Relaxed structures from a DFT study of these cases:
- an inhibitor layer of tris(dimethylamino)(methyl)silane (bound by SiMe(NMe2)3 → SiC7H20N3* + ½ H2) on bare TiN(100)
- a full inhibitor layer of tris(dimethylamino)(methyl)silane (bound by SiMe(NMe2)3 → SiC7H20N3* + ½ H2) on bare TiN(100)

They can include metastable forms and reference structures, such as a clean host or a free molecule. Learned potentials proposed many of the starting structures, and made any amorphous part.

A slab (C7H20N83SiTi80), relaxed in r2SCAN+rVV10 with the first 80 atoms held:
191
Lattice="13.3585 0 0 0 13.3585 0 0 0 25" pbc="T T F"
N 0 0 6
N 6.679 0 6
Ti 4.676 0.668 6
Ti 11.355 0.668 6
N 2.672 1.336 6
N 9.351 1.336 6
Ti 0.668 2.004 6
Ti 7.347 2.004 6
N 5.343 2.672 6
N 12.023 2.672 6
Ti 3.34 3.34 6
Ti 10.019 3.34 6
N 1.336 4.008 6
N 8.015 4.008 6
Ti 6.011 4.676 6
Ti 12.691 4.676 6
N 4.008 5.343 6
N 10.687 5.343 6
Ti 2.004 6.011 6
Ti 8.683 6.011 6
N 0 6.679 6
N 6.679 6.679 6
Ti 4.676 7.347 6
Ti 11.355 7.347 6
N 2.672 8.015 6
N 9.351 8.015 6
Ti 0.668 8.683 6
Ti 7.347 8.683 6
N 5.343 9.351 6
N 12.023 9.351 6
Ti 3.34 10.019 6
Ti 10.019 10.019 6
N 1.336 10.687 6
N 8.015 10.687 6
Ti 6.011 11.355 6
Ti 12.691 11.355 6
N 4.008 12.023 6
N 10.687 12.023 6
Ti 2.004 12.691 6
Ti 8.683 12.691 6
Ti 0 0 8.112
Ti 6.679 0 8.112
N 4.676 0.668 8.112
N 11.355 0.668 8.112
Ti 2.672 1.336 8.112
Ti 9.351 1.336 8.112
N 0.668 2.004 8.112
N 7.347 2.004 8.112
Ti 5.343 2.672 8.112
Ti 12.023 2.672 8.112
N 3.34 3.34 8.112
N 10.019 3.34 8.112
Ti 1.336 4.008 8.112
Ti 8.015 4.008 8.112
N 6.011 4.676 8.112
N 12.691 4.676 8.112
Ti 4.008 5.343 8.112
Ti 10.687 5.343 8.112
N 2.004 6.011 8.112
N 8.683 6.011 8.112
Ti 0 6.679 8.112
Ti 6.679 6.679 8.112
N 4.676 7.347 8.112
N 11.355 7.347 8.112
Ti 2.672 8.015 8.112
Ti 9.351 8.015 8.112
N 0.668 8.683 8.112
N 7.347 8.683 8.112
Ti 5.343 9.351 8.112
Ti 12.023 9.351 8.112
N 3.34 10.019 8.112
N 10.019 10.019 8.112
Ti 1.336 10.687 8.112
Ti 8.015 10.687 8.112
N 6.011 11.355 8.112
N 12.691 11.355 8.112
Ti 4.008 12.023 8.112
Ti 10.687 12.023 8.112
N 2.004 12.691 8.112
N 8.683 12.691 8.112
Ti 4.673 0.668 10.22
Ti 11.35 0.653 10.225
N 2.67 1.336 10.238
N 9.349 1.329 10.232
Ti 0.67 2.01 10.221
Ti 7.348 2.001 10.225
N 5.343 2.67 10.24
N 12.023 2.669 10.235
Ti 3.34 3.34 10.222
Ti 10.018 3.335 10.219
N 1.337 4.011 10.239
N 8.014 4.005 10.238
Ti 6.01 4.671 10.219
Ti 12.69 4.68 10.219
N 4.007 5.343 10.239
N 10.689 5.35 10.24
Ti 2.005 6.014 10.223
Ti 8.683 6.007 10.221
N 0 6.683 10.239
N 6.683 6.682 10.238
Ti 4.68 7.344 10.22
Ti 11.364 7.378 10.219
N 2.667 8.017 10.242
N 9.354 8.019 10.243
Ti 0.642 8.693 10.227
Ti 7.356 8.703 10.227
N 5.346 9.35 10.237
N 12.018 9.354 10.246
Ti 3.341 10.016 10.218
N 1.331 10.688 10.243
Ti 6.025 11.35 10.231
Ti 12.664 11.333 10.233
N 4.009 12.021 10.239
Ti 1.999 12.691 10.22
Ti 8.691 12.665 10.244
N 6.682 13.355 10.238
N 13.356 13.354 10.238
Ti 10.036 10.034 10.253
N 8.023 10.685 10.259
N 10.686 12.024 10.252
Ti 0.01 0.005 12.223
Ti 2.672 1.336 12.231
Ti 9.348 1.345 12.223
Ti 5.342 2.673 12.233
Ti 12.028 2.68 12.222
Ti 1.339 4.009 12.232
Ti 8.015 4.007 12.231
Ti 4.008 5.345 12.232
Ti 10.684 5.334 12.226
Ti 6.68 6.673 12.226
Ti 13.356 6.682 12.23
Ti 2.675 8.012 12.231
Ti 9.356 8.005 12.232
Ti 5.339 9.348 12.224
Ti 1.34 10.683 12.232
Ti 4 12.024 12.228
Ti 6.67 13.357 12.225
N 11.346 7.327 12.337
Ti 10.684 12.037 12.339
N 4.674 0.666 12.393
N 11.366 0.682 12.351
N 0.669 2.007 12.393
N 7.345 2.004 12.396
N 3.34 3.34 12.39
N 10.021 3.339 12.393
N 6.011 4.674 12.39
N 12.691 4.678 12.388
N 2.004 6.012 12.39
N 8.684 6.01 12.396
N 4.677 7.346 12.393
N 0.676 8.681 12.379
N 7.345 8.671 12.358
N 3.339 10.018 12.389
N 10.016 10.016 12.38
Ti 8.029 10.678 12.35
N 6.002 11.352 12.378
N 12.702 11.364 12.366
N 2.005 12.691 12.393
N 8.673 12.701 12.371
Ti 12.016 9.374 12.451
H 10.559 1.007 14.607
C 11.964 9.181 14.649
H 8.961 0.241 14.693
H 12.104 8.091 14.697
N 10.625 12.272 14.743
N 8.144 10.63 14.809
H 12.474 13.269 14.827
H 6.688 9.098 14.865
H 6.167 11.346 14.897
H 8.353 8.519 14.978
H 12.59 11.501 14.969
H 7.381 12.615 14.951
C 9.98 0.205 15.074
H 12.869 9.588 15.139
C 7.672 9.31 15.29
C 7.146 11.61 15.298
C 12.013 12.372 15.258
N 10.779 9.472 15.476
Si 9.806 10.87 15.506
H 9.966 0.394 16.153
H 10.692 7.543 16.297
H 12.031 12.493 16.349
H 7.58 9.289 16.385
H 7.084 11.622 16.393
C 10.711 8.585 16.635
H 9.818 8.75 17.239
H 11.59 8.705 17.283
C 9.511 11.329 17.309
H 9.081 12.322 17.434
H 8.837 10.633 17.813
H 10.457 11.303 17.855
